Calculated properties

We ran optB88-vdW on the (0 1 0) face of ordered In0.2Ga0.8P (#8) (3.9 Å thick) and found that its ionization energy is 5.80 eV.
When a nanosheet of Ge4H (F-terminated in place of the outermost H) is calculated with GGA-PBE, the conduction band minimum below the vacuum level is 6.77 eV.
We ran SCAN on substitutional indium on the germanium site (InGe) in ordered PdGe0.5Si0.5 (#31) (25% In doping) and found that its DOS near EF (about ±0.4 eV) is 0.252 states/eV per atom.
We ran r²SCAN on Al3Ni2 (#166) and found that its DOS near EF (about ±0.4 eV) is 0.631 states/eV per atom.
We ran HSE06 on a bromine substitutional (BrSe) in trigonal Se (1 in every 27 substituted) and found that its total spin moment per cell is 1 μB and its largest local spin magnetic moment μ_spin is 0.113 μB.
We ran HSE06@PBE on the (0 1 0) face of Na3Ag2F5 (#71) (4.9 Å thick) and found that its ionization energy is 6.77 eV.
When substitutional tungsten on the niobium site (WNb) in Zr2NbC2N (#164) (1 in every 4 substituted) is calculated with r²SCAN, the substitution energy E_sub is 1.53 eV.
When substitutional silicon on the indium site (SiIn) (next to 3 As and 1 P) in In2GaPAs2 (#156) (1 in every 8 substituted) is calculated with PET-OMat-S (machine-learned potential), the substitution energy E_sub is 0.41 eV.
We ran GGA-PBE on the (0 0 1) face of Ta2NbC3 (#139) (20.2 Å thick) and found that its vacuum work function is 3.77 eV.
We ran GGA-PBE on the (11-20) surface of WC-type VN (P-6m2) (8.2 Å film) and found that its mean nearest-neighbor separation is 2.001 Å, its film thickness (nucleus to nucleus) is 6.677 Å and its separation of the closest pair of atoms is 1.909 Å.
When the (1 1 0) face of MnZn (#221) (4.2 Å thick) is calculated with GGA-PBEsol, the magnetization M is 1.61 Bohr magnetons per atom.
We ran GGA-PBEsol on Cs2Pd3Se4 (#69) and found that its volume per atom is 28.1 Å³/atom.